[r2SCAN meta-GGA] KPdF₃ (Pnma): formation energy = -2.07 eV/atom
[r2SCAN meta-GGA] ThOF₂ (thorium oxyfluoride) (P3̄c1): density = 9.14 g/cm³, energy above competing phases = -3 meV/atom, cohesive energy = 6.98 eV/atom; vs measured: ThOF2 (phase not stated): density 9.1 g/cm³